Simulation summary

| formula | case | method | remark | Co 2p3/2 binding energy (referenced to the Fermi level, calibrated to one measured line) [eV] |
|---|---|---|---|---|
| clean Co(0001) surface | surface Co atom (bonded to 9 Co, and to 2 C and O of the adsorbate; 0.1 Å above the adsorbate-free surface's top heavy atom) beside intact adsorbed acetylacetone (enol), at a coverage of 1.19/nm² | PBEsol ΔSCF on r2SCAN+rVV10 geometries | its lab check passed, but had no case like this; its calibration, in a metal, may not carry over; about the mean of a spin-split line | 778.20 |